DFT results

- H-decorated V_N near the interface between SiO2 and the polar GaN surfaces, 5.9 Å into the GaN from interface 2, the N face, (000-1), of GaN against SiO2: r2SCAN (remark: one site in one model; not checked against measurements) energy gained by moving H from an interstitial site 4.8 Å into GaN to the bound site, EF at the conduction-band edge of GaN 1.97 eV